First-principles data

With PBEsol, we obtain for ErAlP2O8 (I-4m2) (on the lattice of ErScP2O8) a net spin moment of 0.2 μ_B/atom. With HSE06, we obtain for LiBaAgHfS4 (P-42c) a threshold energy for strong absorption (10 per micrometer) of 3.768 eV, a reflectivity at 589 nm of 15.96 %, a refractive index at a wavelength of 589 nm of 2.331, a k (589 nm) of 0.000, a refractive index at a wavelength of 193 nm of 2.129 and a k (193 nm) of 1.544.